{"compound": "initially unpassivated InP(110) with oxygen adsorbed to an areal density of 4.1 atoms/nm²", "system": "reaction O(g) → O(surface), periodic surface cell, 1.47 nm² in area", "method": "rev-vdW-DF2//r2SCAN+rVV10", "remark": "r2SCAN+rVV10 missed its lab check on metals; a rebuilt layer, which a real surface needn't reach", "mean energy of reaction for building up this coverage from zero [eV]": -6.05}
{"compound": "antipolar orthorhombic (Pbca) Hf0.5Zr0.5O2 with La on 6.25% of the cation sites and W on 3.12% of the cation sites", "system": "stress-free, one quasi-random Zr15Hf14La2WO64 cell", "method": "r2SCAN+rVV10", "effective coordination number (ECN) of La": 6.9, "average length of bonds to La [angstrom]": 2.379, "effective coordination number (ECN) of Hf": 6.7, "average length of bonds to Hf [angstrom]": 2.136, "effective coordination number (ECN) of Zr": 6.8, "average length of bonds to Zr [angstrom]": 2.150}
{"compound": "ferroelectric lithium tantalate", "system": "substitutional Zr on the Ta site (Zr_Ta), at the chemical-potential limit giving the lowest formation energy, Δμ(Zr) = -9.04 eV, Δμ(Ta) = -8.51 eV (elemental references)", "method": "r2SCAN with HSE06 band edges", "remark": "not checked against measurements", "formation energy at the VBM for charge state +3 [eV]": -1.09, "formation energy at the VBM for charge state +1 [eV]": 1.12}
{"compound": "a-InGaZnO (In:Ga:Zn = 3:2:1)", "system": "O atom (bonded to 2 In, 1 Ga and 1 Zn; 3.32 Å from the defect) at an O vacancy (charge +2; the missing O was bonded to 1 In, 2 Ga and 1 Zn; nearest metals In at 2.3 Å, Ga at 2.3 Å, Ga at 2.4 Å, Zn at 2.9 Å and Ga at 3.0 Å)", "method": "r²SCAN", "remark": "not checked against measurements; a learned potential made the glass; without the cell's charged background, about 0.2 eV higher per unit of positive charge; with the core hole its sign may differ", "initial-state contribution to the O 1s binding energy shift from the average over O atoms in the defect-free film [eV]": 0.05, "initial-state ΔBE(O 1s) vs. the same atom without the defect [eV]": -0.36}